DFT results

Re3Ta5(001) (space group P4/mmm) by r2SCAN → surface energy γ 3.61 J/m^2